1. silicon replacing Hf at the (100) twin boundary in monoclinic HfO₂, substitution for Hf, distance to boundary plane 1.9 Å, q = 0, one solute atom every 1.10 nm²: DFT (r2SCAN) (remark: not checked against measurements; the solute relaxes over 1 Å off that site) impurity segregation energy with respect to a substitutional lattice site in bulk HfO₂ (negative if bound) 0.61 eV